{"compound": "Hf2Se3Te3Zr", "space_group": "P3m1, #156", "system": "neutral hafnium-site vacancy (site 2 of 2), periodic cell with 36 atoms", "method": "PBE+D3(BJ)", "average nearest-neighbor outward relaxation at the defect site [Å]": 0.066, "displacement d_max of the most displaced host atom [Å]": 0.362}
{"compound": "CrHO2", "space_group": "Pm, #6", "system": "neutral chromium-site vacancy, periodic cell with 32 atoms", "method": "PBEsol", "total magnetization of the cell [μB]": 2.003, "maximum site-projected spin moment [μB]": 2.548}
{"compound": "rhombohedral Bi2Se3", "space_group": "R-3m, #166", "system": "nanosheet, N = 2 layers", "method": "r2SCAN+D3(BJ)", "E_vac − E_CBM [eV]": 5.04}
{"compound": "ordered Ba0.5Sr0.5O10", "space_group": "P422, #89", "method": "PBE+D3(BJ)", "formation energy from the elements [eV atom⁻¹]": -0.46}